First-principles data

Formula	System	Functional	Remark	Result
low quartz (silica)	F_O–V_Si center, charge state +1, C1 symmetry	HSE06 at r2SCAN's lattice	further local modes may be missing	bond length F-Si (at the defect, 72-site cell, one k-point) 1.567 Å; bond length O-O (at the defect, 72-site cell, one k-point) 1.430 Å
p(2×2) asymmetric-dimer reconstruction of clean Si(100)	F atom (bonded to Si of the surface; one of 2 alike) of reacted octafluorocyclobutane (split into C4F6 (with no bond to the surface) and 2 × F (on Si)), adsorption density 0.85 nm⁻²	r2SCAN+rVV10	other products may be lower	bond length F-Si (to the surface) 1.61 Å; height above the adsorbate-free surface's top heavy atom 1.2 Å